First-principles data

formula, symmetry, system, functional, remark, result
AuCuIn2Bi4, "P3m1, #156", -, DFT (PBEsol), doubtful, "near-Fermi-level density of states (DOS, window half-width ≈ 0.2 eV) 0.486 states/eV per atom"
TiIrRhAl, "I-4m2, #119", -, DFT (PBEsol), -, "near-Fermi-level density of states (DOS, window half-width ≈ 0.2 eV) 0.273 states/eV per atom; average Fermi velocity 6.143 10⁵ m/s"
Hf5Al, "P-62m, #189", -, DFT (PBEsol), -, "near-Fermi-level density of states (DOS, window half-width ≈ 0.2 eV) 0.668 states/eV per atom"
PtNb2Se6, "C2/m, #12", P = 2 GPa, rev-vdW-DF2, -, "near-Fermi-level density of states (DOS, window half-width ≈ 0.2 eV) 0.214 states/eV per atom"
SrPdSb3, I4mm, -, AM05, -, "near-Fermi-level density of states (DOS, window half-width ≈ 0.2 eV) 0.406 states/eV per atom"
Ta8Cr, "I4/mmm, #139", -, BEEF-vdW, -, "near-Fermi-level density of states (DOS, window half-width ≈ 0.2 eV) 1.236 states/eV per atom"
A15 Cr3Os, -, -, DFT (r2SCAN), "doubtful: the average over energy may be far from the value at the Fermi level itself, and can even change the other way", "near-Fermi-level density of states (DOS, window half-width ≈ 0.2 eV) 1.194 states/eV per atom"
MgIrLi2, "I4/mmm, #139", -, DFT (PBEsol), doubtful, "near-Fermi-level density of states (DOS, window half-width ≈ 0.2 eV) 0.478 states/eV per atom; average Fermi velocity 4.452 10⁵ m/s"
Co2Ga2Se5, "P-3m1, #164", -, v2-sregTM, doubtful, "near-Fermi-level density of states (DOS, window half-width ≈ 0.2 eV) 0.242 states/eV per atom"
AgAu2CuIn2, "P3m1, #156", -, LAK, -, "near-Fermi-level density of states (DOS, window half-width ≈ 0.2 eV) 0.238 states/eV per atom"
Ta2Ti2BiSb, "I4mm, #107", -, hybrid DFT (HSE06), -, "near-Fermi-level density of states (DOS, window half-width ≈ 0.2 eV) 0.383 states/eV per atom"
Pd3Co2In2, "C2/m, #12", +1.5% equibiaxial strain in (100), MVS, "doubtful: the average over energy may be far from the value at the Fermi level itself, and can even change the other way", "near-Fermi-level density of states (DOS, window half-width ≈ 0.2 eV) 0.747 states/eV per atom"